Sc in place of Zn at the 180° domain wall on (21-30) in wurtzite ZnO (an IDB* with a kink every 2½ cells, whose step moves those kinks, charge +1, one defect per 89 Å² of wall) was studied in r2SCAN on r2SCAN+rVV10 geometries (remark: not checked against measurements; uncorrected for its images' field, which can attract the wall), where its barrier for the wall to step through the defect (easier direction) equals 0.205 eV, its barrier for the wall to step through the defect (harder direction) equals 0.206 eV, its highest overall climb for the wall to pass the defect (easier direction) equals 0.547 eV and its highest overall climb for the wall to pass the defect (harder direction) equals 0.547 eV. Within harmonic transition-state theory on RPBE//rev-vdW-DF2, SiH₄* → SiH₃* + H* on Ru/Si-terminated RuSi(110) (CsCl-type) with 8.2 Cl per nm² already adsorbed (surface cell area 0.97 nm²) (remark: the layer has a lower arrangement that the search missed; the surface itself rearranges; the layer rearranges into a higher form than its reference, and a lower one may exist; the search may have missed a lower arrangement of the layer; any barrier to entering the layer is left out) is found to have a log10 of the reaction probability per collision from the gas (300 °C, if the layer doesn't block it) of -10.1.